monoclinic Co2Ni2PdPt5 [P2/m], under uniaxial strain of +2% in the [100] direction by DFT (PBEsol) → density of states within about 0.2 eV of the Fermi level 1.196 states/eV per atom, spin polarisation near the Fermi level -48.82 %, largest spin moment on one atom 1.934 μB, energy relative to the unstrained cell 4.771 meV/atom, uniaxial stress, positive in tension 5.656 GPa
tetragonal Bi2O2Te [I4/mmm] by LDA+SOC → density of states within about 0.2 eV of the Fermi level 0.071 states/eV per atom
Mn2CoIn [F-43m], +1.2% biaxial strain in the (001) plane by DFT (PBEsol) (remark: doubtful) → density of states within about 0.2 eV of the Fermi level 0.612 states/eV per atom, mean Fermi velocity 1.752 10⁵ m/s, spin polarisation near the Fermi level 8.54 %, largest spin moment on one atom 3.113 μB, energy relative to the unstrained cell 1.705 meV/atom, mean in-plane stress, positive in tension 1.575 GPa
monoclinic NiS4Zr2 [Cm], under uniaxial strain of -1.5% in the [010] direction by DFT (r2SCAN) → energy relative to the unstrained cell 2.222 meV/atom, uniaxial stress, positive in tension -2.381 GPa
tetragonal Pb5S2SeTe2 [I4mm], biaxially strained by +3% in the (110) plane, cell otherwise fixed by DFT (r2SCAN) → energy relative to the unstrained cell 14.91 meV/atom, mean in-plane stress, positive in tension 2.367 GPa
Co2Pt7 [P-31m] by DFT (PBEsol) → net moment 0.68 μB per atom
trigonal O6RuSrTe [P312], biaxially strained by -2.25% in the (0001) plane, cell otherwise fixed by SCAN → net moment 0.22 μB per atom
monoclinic Cl4CsIn2Tl [P2/m] by DFT (r2SCAN) → elastic Debye temperature 118.5 K
monoclinic Co2Mn3Ni4Pt3 [P2/m] by DFT (PBEsol) → volume 12.2 Å³ per atom
tetragonal CuHfIr2 [P4/mmm] by DFT-LDA → volume 14.3 Å³ per atom
BAl4P4As [R3m] by PET-OMat-S (machine-learned potential) → volume 19.6 Å³ per atom
tetragonal Bi3Li4SbSr4 [I4mm], under uniaxial strain of +1.5% in the [100] direction by GLLB-SC → hole mass (harmonic mean over directions) 0.247 m_e
tetragonal MnPd [P4/mmm], P = 12 GPa by WC (remark: not the ground state) → mean Fermi velocity 5.584 10⁵ m/s, spin polarisation near the Fermi level -43.39 %, largest spin moment on one atom 3.767 μB [experiment: MnPd (CuAuI type, P4/mmm) at ambient pressure: ordered moment = 4.4 μB (for Mn, 298 K, neutron diffraction)]
Ga5Al3P8 [Amm2] by DFT (r2SCAN) → hole mass (harmonic mean over directions) 0.279 m_e
SrPdS2O [Cmcm] by MACE-MPA-0 (machine-learned potential) → energy of formation -1.12 eV per atom
rhombohedral CdSSbSc [R3m] by MACE-MPA-0 (machine-learned potential) → elastic constant C44 11.30 GPa, Poisson's ratio (Hill average) 0.391, longitudinal speed of sound in a polycrystal 3.238 km/s, transverse speed of sound in a polycrystal 1.371 km/s, elastic Debye temperature 147.0 K
Pd4Ge [P4/nbm] by DFT (PBEsol) → volume 15.3 Å³ per atom
tetragonal AuO2SeTl5 [P4/mmm], fixed Cs5AuO2Se cell by hybrid DFT (HSE06) → computed smallest direct gap 0.812 eV
monoclinic As2Se3 [C2/m], P = 1.5 GPa by GLLB-SC → mean electron mass 0.16 electron masses [experiment: As2Se3 (phase not stated) at ambient pressure: electron mass = 0.36 m_e]
monoclinic Al3As6BGa2 [Cm] by hybrid DFT (HSE06) → computed band gap 1.32 eV
PbSn2ZnSe4 [Pmm2] by SevenNet-0 (machine-learned potential) → energy of formation -0.45 eV per atom
Ir4Mn [C2/m] by PBEsol+SOC → density of states within about 0.4 eV of the Fermi level 0.966 states/eV per atom, largest spin moment on one atom 2.215 μB, largest orbital moment on one atom, in size 0.093 μB
trigonal BaO6RhS [P312], sheared by +2.25% between the [0001] and [11-20] axes by AM05 → net moment 0.02 μB per atom
monoclinic Co6Cu2IrRu6 [Cm], under uniaxial strain of -0.8% in the [001] direction by hybrid DFT (HSE06) (remark: not the ground state) → density of states within about 0.4 eV of the Fermi level 0.487 states/eV per atom, spin polarisation near the Fermi level -19.00 %, largest spin moment on one atom 2.272 μB
triclinic AlGaLi2Se2Te2 [P1] by PET-OMAD-S (machine-learned potential) → lowest optical phonon at the zone centre (negative if imaginary) 34.44 cm⁻¹
fcc Pd by DFT (r2SCAN) → density of states within about 0.2 eV of the Fermi level 2.184 states/eV per atom, mean Fermi velocity 2.894 10⁵ m/s
cubic CoLi7 [Fm-3m] by DFT (PBEsol) (remark: not the ground state) → density 1.403 g/cm³, mean distance to the nearest neighbour 2.823 Å, lattice constant a 7.984 Å, mean distance from the Li site to its 12 nearest neighbours 2.823 Å
monoclinic As2Mo [C2/m], under biaxial strain of +1.2% in the (001) plane by SCAN+rVV10 → computed band gap 0.00 eV [experiment: unstrained As2Mo (C2/m): band gap = 0 eV (a metal, no gap)]
C4H4Br2HgN2 [C2/c] by MS-PBEl (remark: doubtful: it includes the strain energy of another functional's geometry) → energy of formation -0.01 eV per atom
orthorhombic Ge2W [Pnma] by DFT (PBEsol) (remark: doubtful: two programs disagree under PBEsol) → extinction coefficient at 589 nm 1.283
monoclinic Cu3Pd4Sn2 [C2/m], under biaxial strain of +1% in the (100) plane by SevenNet-l3i5 (machine-learned potential) → energy relative to the unstrained cell 1.528 meV/atom, mean in-plane stress, positive in tension 1.584 GPa
Fe6GaCd [P4/mmm] by hybrid DFT (HSE06) (remark: doubtful: it relaxed to a cell whose proportions differ from the given one's by over 8%) → elastic constant C13 117.5 GPa, elastic constant C33 140.1 GPa, elastic constant C44 111.8 GPa, largest spin moment on one atom 3.171 μB, Poisson's ratio (Hill average) 0.312